{"compound": "Ba2Cu2S3", "space_group": "C2/m", "method": "r²SCAN with the gap of HSE06, with independent particles", "highest principal refractive index at 1550 nm": 2.48}
{"compound": "AgSbTe", "space_group": "Pnma", "method": "r²SCAN+rVV10", "shear modulus [GPa]": 9, "Young's modulus [GPa]": 26}
{"compound": "MgFeCrO4", "space_group": "Imma", "method": "Meep, on r²SCAN+U with the gap of HSE06", "wire-grid extinction ratio at 365 nm [dB]": 1.2, "wire-grid transmittance at 365 nm [%]": 93}
{"compound": "ZrBi12O20", "space_group": "I23", "method": "r²SCANh", "formation energy [eV/atom]": -1.45}
{"compound": "AgNa3O2", "space_group": "Ibam", "method": "HSE06", "calculated band gap [eV]": 2.28}
{"compound": "Ba2Ag3InSn4", "space_group": "P-4m2", "system": "(110) surface", "method": "r2SCAN", "work function [eV]": 3.60}
{"compound": "Cd2Rb2Si2O7", "space_group": "P-31m", "method": "r²SCAN+rVV10", "formation energy [eV/atom]": -2.32}
{"compound": "V2MnO5", "space_group": "Cmcm", "method": "HSE06", "net magnetic moment [μB/atom]": 0.00}